BiSbP in P-1 by r2SCAN+rVV10 -> average imaginary part of the interband relative permittivity (800–2500 nm) 33
Nb₅Ge₂Sb in I4/mcm, #140 by DFT (r2SCAN) -> average imaginary part of the interband relative permittivity (800–2500 nm) 37
Ga₃AuY₂ in P3m1, #156 by DFT (r2SCAN) -> average imaginary part of the interband relative permittivity (800–2500 nm) 23
La6GeP2S3 in C2/m by r2SCAN+rVV10 -> average imaginary part of the interband relative permittivity (800–2500 nm) 3.5
GaSc₃O in Pm3̄m, #221 by DFT (r2SCAN) -> average imaginary part of the interband relative permittivity (800–2500 nm) 12
GaSc₂Ge₂ in P4/mbm, #127 by DFT (r2SCAN) -> average imaginary part of the interband relative permittivity (800–2500 nm) 34
LaSb2 in Cmce by r2SCAN+rVV10 -> average imaginary part of the interband relative permittivity (800–2500 nm) 19
Fe₂LaSrO₆ in R32, #155 by r2SCAN+U -> average imaginary part of the interband relative permittivity (800–2500 nm) 3.2
SnSrN in P4/nmm, #129 by DFT (r2SCAN) -> average imaginary part of the interband relative permittivity (800–2500 nm) 4.8
Cu₂SrAs₂ in P4/nmm, #129 by DFT (r2SCAN) -> average imaginary part of the interband relative permittivity (800–2500 nm) 17
Cu3Sn4O12 in Im-3 by DFT (r2SCAN) -> average imaginary part of the interband relative permittivity (800–2500 nm) 0.49
Nb₅HfC₄ in C2/m, #12 by DFT (r2SCAN) -> average imaginary part of the interband relative permittivity (800–2500 nm) 33
Ca3Ir2Ge4 in C2/m by DFT (r2SCAN) -> average imaginary part of the interband relative permittivity (800–2500 nm) 25
RuTi₂B₂ in P4/mbm, #127 by DFT (r2SCAN) -> average imaginary part of the interband relative permittivity (800–2500 nm) 36
CuPtLa in P6̄m2, #187 by DFT (r2SCAN) -> average imaginary part of the interband relative permittivity (800–2500 nm) 31
Au₂Cu₈Si in C2/m, #12 by DFT (r2SCAN) -> average imaginary part of the interband relative permittivity (800–2500 nm) 39
Y3RhIr2 in P4/mmm by DFT (r2SCAN) -> average imaginary part of the interband relative permittivity (800–2500 nm) 49
MnTa₃ in P4/mmm, #123 by DFT (r2SCAN) -> average imaginary part of the interband relative permittivity (800–2500 nm) 27
Zn₄Rh₅Ta in P4/mmm, #123 by DFT (r2SCAN) -> average imaginary part of the interband relative permittivity (800–2500 nm) 36
BaAu4Al8Si in P4mm by DFT (r2SCAN) -> average imaginary part of the interband relative permittivity (800–2500 nm) 40
PtCo₂Hf₈ in C2/m, #12 by DFT (r2SCAN) -> average imaginary part of the interband relative permittivity (800–2500 nm) 40
RuMn₄Ta₅ in P4/mmm, #123 by DFT (r2SCAN) -> average imaginary part of the interband relative permittivity (800–2500 nm) 18
VTi₅C₅ in C2/m, #12 by DFT (r2SCAN) -> average imaginary part of the interband relative permittivity (800–2500 nm) 28
Bi₂Ti₇ in P6̄2m, #189 by DFT (r2SCAN) -> average imaginary part of the interband relative permittivity (800–2500 nm) 40